Computed values

| compound | symmetry | system | theory | remark | distance from the Ir atom to its nearest neighbour, Te (charge -1) [Å] | displacement of the Ir atom from the lattice site (charge -1) [Å] |
|---|---|---|---|---|---|---|
| 2H-molybdenum ditelluride | P63/mmc | iridium at the molybdenum position (Ir_Mo) | r²SCAN+rVV10 | this charge state isn't settled | 2.64 | 0.29 |